Ag2BeSiTe4 (I-4)
functional: AMSET without the carriers' screening of phonons (r²SCAN's bands fitted to HSE06's, with spin-orbit coupling)
AMSET electron drift mobility at T = 600 K: 68 cm² V⁻¹ s⁻¹
AMSET thermopower at n = 10¹⁹ cm⁻³ and T = 600 K: -320 μV/K
second-best-axis μn at 600 K computed with AMSET: 73 cm² V⁻¹ s⁻¹
1/τ_POP (electrons, pure crystal, 600 K): 51.7 per ps
relative contribution of polar optical phonons to electron scattering in the pure crystal at 600 K: 85 %
σ (AMSET, ne = 10¹⁹ cm⁻³, T = 600 K): 78 S/cm

CuIn5Se4S4 (P-42m)
functional: AMSET without the carriers' screening of phonons (r²SCAN's bands fitted to HSE06's, with spin-orbit coupling)
AMSET electron drift mobility at T = 600 K: 84 cm² V⁻¹ s⁻¹
peak n-type thermoelectric power factor S²σ at 600 K from AMSET: 4.0 μW/(cm K²)
AMSET thermopower at n = 10¹⁹ cm⁻³ and T = 600 K: -186 μV/K
peak dimensionless figure of merit for electron carriers at 600 K with an assumed phonon thermal conductivity κph: 0.20
second-best-axis μn at 600 K computed with AMSET: 86 cm² V⁻¹ s⁻¹
1/τ_POP (electrons, pure crystal, 600 K): 99.0 per ps

MgCd3Te4 (Amm2)
functional: AMSET without the carriers' screening of phonons (r²SCAN's bands fitted to HSE06's, with spin-orbit coupling)
AMSET electron drift mobility at T = 600 K: 163 cm² V⁻¹ s⁻¹
peak n-type thermoelectric power factor S²σ at 600 K from AMSET: 4.1 μW/(cm K²)
AMSET thermopower at n = 10¹⁹ cm⁻³ and T = 600 K: -146 μV/K
peak dimensionless figure of merit for electron carriers at 600 K with an assumed phonon thermal conductivity κph: 0.21
second-best-axis μn at 600 K computed with AMSET: 165 cm² V⁻¹ s⁻¹
1/τ_POP (electrons, pure crystal, 600 K): 73.9 per ps

zinc-blende ZnS
functional: AMSET without the carriers' screening of phonons (r²SCAN's bands fitted to HSE06's, with spin-orbit coupling)
AMSET electron drift mobility at T = 600 K: 83 cm² V⁻¹ s⁻¹
peak n-type thermoelectric power factor S²σ at 600 K from AMSET: 3.8 μW/(cm K²)
AMSET thermopower at n = 10¹⁹ cm⁻³ and T = 600 K: -191 μV/K
peak dimensionless figure of merit for electron carriers at 600 K with an assumed phonon thermal conductivity κph: 0.19
second-best-axis μn at 600 K computed with AMSET: 83 cm² V⁻¹ s⁻¹
1/τ_POP (electrons, pure crystal, 600 K): 91.4 per ps

BiAuSe (Pca21)
functional: AMSET without the carriers' screening of phonons (r²SCAN's bands fitted to HSE06's, with spin-orbit coupling)
AMSET electron drift mobility at T = 600 K: 227 cm² V⁻¹ s⁻¹
peak n-type thermoelectric power factor S²σ at 600 K from AMSET: 32.2 μW/(cm K²)
AMSET thermopower at n = 10¹⁹ cm⁻³ and T = 600 K: -280 μV/K
peak dimensionless figure of merit for electron carriers at 600 K with an assumed phonon thermal conductivity κph: 1.09
second-best-axis μn at 600 K computed with AMSET: 177 cm² V⁻¹ s⁻¹
1/τ_POP (electrons, pure crystal, 600 K): 22.5 per ps

Sb2TeS2 (C2/m)
functional: AMSET without the carriers' screening of phonons (r²SCAN's bands fitted to HSE06's, with spin-orbit coupling)
AMSET electron drift mobility at T = 600 K: 23 cm² V⁻¹ s⁻¹
peak n-type thermoelectric power factor S²σ at 600 K from AMSET: 5.1 μW/(cm K²)
AMSET thermopower at n = 10¹⁹ cm⁻³ and T = 600 K: -287 μV/K
peak dimensionless figure of merit for electron carriers at 600 K with an assumed phonon thermal conductivity κph: 0.23
second-best-axis μn at 600 K computed with AMSET: 21 cm² V⁻¹ s⁻¹
1/τ_POP (electrons, pure crystal, 600 K): 202.8 per ps

Ag2MgSiSe4 (I-4)
functional: AMSET without the carriers' screening of phonons (r²SCAN's bands fitted to HSE06's, with spin-orbit coupling)
AMSET electron drift mobility at T = 600 K: 97 cm² V⁻¹ s⁻¹
peak n-type thermoelectric power factor S²σ at 600 K from AMSET: 4.3 μW/(cm K²)
AMSET thermopower at n = 10¹⁹ cm⁻³ and T = 600 K: -184 μV/K
peak dimensionless figure of merit for electron carriers at 600 K with an assumed phonon thermal conductivity κph: 0.22
second-best-axis μn at 600 K computed with AMSET: 94 cm² V⁻¹ s⁻¹
1/τ_POP (electrons, pure crystal, 600 K): 81.8 per ps

CdZn4Te5 (P3m1)
functional: AMSET without the carriers' screening of phonons (r²SCAN's bands fitted to HSE06's, with spin-orbit coupling)
AMSET electron drift mobility at T = 600 K: 202 cm² V⁻¹ s⁻¹
peak n-type thermoelectric power factor S²σ at 600 K from AMSET: 4.6 μW/(cm K²)
AMSET thermopower at n = 10¹⁹ cm⁻³ and T = 600 K: -150 μV/K
peak dimensionless figure of merit for electron carriers at 600 K with an assumed phonon thermal conductivity κph: 0.21
second-best-axis μn at 600 K computed with AMSET: 214 cm² V⁻¹ s⁻¹
1/τ_POP (electrons, pure crystal, 600 K): 52.3 per ps

Cu2ZnGeTeS3 (P1), temperature: 600, bands: hse06, carriers: electrons, doping: 19
functional: AMSET without the carriers' screening of phonons (r²SCAN's bands fitted to HSE06's, with spin-orbit coupling)
AMSET electron drift mobility at T = 600 K: 159 cm² V⁻¹ s⁻¹
second-best-axis μn at 600 K computed with AMSET: 156 cm² V⁻¹ s⁻¹
relative contribution of polar optical phonons to electron scattering in the pure crystal at 600 K: 89 %
1/τ_POP (electrons, pure crystal, 600 K): 33.7 per ps
AMSET-calculated mobility at 600 K for an electron concentration of 10¹⁹ cm⁻³: 98 cm² V⁻¹ s⁻¹
σ (AMSET, ne = 10¹⁹ cm⁻³, T = 600 K): 157 S/cm

half-Heusler ScNiSb
functional: AMSET without the carriers' screening of phonons (r²SCAN's bands fitted to HSE06's, with spin-orbit coupling)
AMSET electron drift mobility at T = 600 K: 78 cm² V⁻¹ s⁻¹
peak n-type thermoelectric power factor S²σ at 600 K from AMSET: 101.8 μW/(cm K²)
AMSET thermopower at n = 10¹⁹ cm⁻³ and T = 600 K: -357 μV/K
peak dimensionless figure of merit for electron carriers at 600 K with an assumed phonon thermal conductivity κph: 1.99
second-best-axis μn at 600 K computed with AMSET: 78 cm² V⁻¹ s⁻¹
1/τ_POP (electrons, pure crystal, 600 K): 37.2 per ps

Y2CSe (P63/mmc), temperature: 600, bands: hse06, carriers: electrons, doping: 19
functional: AMSET without the carriers' screening of phonons (r²SCAN's bands fitted to HSE06's, with spin-orbit coupling)
AMSET electron drift mobility at T = 600 K: 49 cm² V⁻¹ s⁻¹
second-best-axis μn at 600 K computed with AMSET: 62 cm² V⁻¹ s⁻¹
relative contribution of polar optical phonons to electron scattering in the pure crystal at 600 K: 98 %
1/τ_POP (electrons, pure crystal, 600 K): 108.3 per ps
AMSET-calculated mobility at 600 K for an electron concentration of 10¹⁹ cm⁻³: 46 cm² V⁻¹ s⁻¹
σ (AMSET, ne = 10¹⁹ cm⁻³, T = 600 K): 73 S/cm

Ba3In2P4 (C2/c), temperature: 600, carriers: electrons, doping: 19
functional: AMSET, without screening, in r²SCAN with spin-orbit coupling
AMSET electron drift mobility at T = 600 K: 7 cm² V⁻¹ s⁻¹
AMSET thermopower at n = 10¹⁹ cm⁻³ and T = 600 K: -477 μV/K
peak n-type thermoelectric power factor S²σ at 600 K from AMSET: 11.0 μW/(cm K²)

MgB4 (Pnma)
functional: AMSET without the carriers' screening of phonons (r²SCAN's bands fitted to HSE06's, with spin-orbit coupling)
AMSET electron drift mobility at T = 600 K: 27 cm² V⁻¹ s⁻¹
peak n-type thermoelectric power factor S²σ at 600 K from AMSET: 29.7 μW/(cm K²)
AMSET thermopower at n = 10¹⁹ cm⁻³ and T = 600 K: -447 μV/K
peak dimensionless figure of merit for electron carriers at 600 K with an assumed phonon thermal conductivity κph: 0.97
second-best-axis μn at 600 K computed with AMSET: 24 cm² V⁻¹ s⁻¹
1/τ_POP (electrons, pure crystal, 600 K): 125.1 per ps

AgCd2AlS4 (Pmn21), temperature: 600, bands: hse06, carriers: electrons, doping: 19
functional: AMSET without the carriers' screening of phonons (r²SCAN's bands fitted to HSE06's, with spin-orbit coupling)
AMSET electron drift mobility at T = 600 K: 59 cm² V⁻¹ s⁻¹
second-best-axis μn at 600 K computed with AMSET: 57 cm² V⁻¹ s⁻¹
relative contribution of polar optical phonons to electron scattering in the pure crystal at 600 K: 95 %
1/τ_POP (electrons, pure crystal, 600 K): 121.9 per ps
AMSET-calculated mobility at 600 K for an electron concentration of 10¹⁹ cm⁻³: 47 cm² V⁻¹ s⁻¹
σ (AMSET, ne = 10¹⁹ cm⁻³, T = 600 K): 76 S/cm

CsAgTe3 (C2/c)
functional: AMSET without the carriers' screening of phonons (r²SCAN's bands fitted to HSE06's, with spin-orbit coupling)
AMSET electron drift mobility at T = 600 K: 93 cm² V⁻¹ s⁻¹
AMSET thermopower at n = 10¹⁹ cm⁻³ and T = 600 K: -223 μV/K
second-best-axis μn at 600 K computed with AMSET: 86 cm² V⁻¹ s⁻¹
1/τ_POP (electrons, pure crystal, 600 K): 65.1 per ps
relative contribution of polar optical phonons to electron scattering in the pure crystal at 600 K: 93 %
σ (AMSET, ne = 10¹⁹ cm⁻³, T = 600 K): 112 S/cm

YScSe3 (Cmcm)
functional: AMSET without the carriers' screening of phonons (r²SCAN's bands fitted to HSE06's, with spin-orbit coupling)
AMSET electron drift mobility at T = 600 K: 16 cm² V⁻¹ s⁻¹
peak n-type thermoelectric power factor S²σ at 600 K from AMSET: 5.3 μW/(cm K²)
AMSET thermopower at n = 10¹⁹ cm⁻³ and T = 600 K: -318 μV/K
peak dimensionless figure of merit for electron carriers at 600 K with an assumed phonon thermal conductivity κph: 0.24
second-best-axis μn at 600 K computed with AMSET: 12 cm² V⁻¹ s⁻¹
1/τ_POP (electrons, pure crystal, 600 K): 189.1 per ps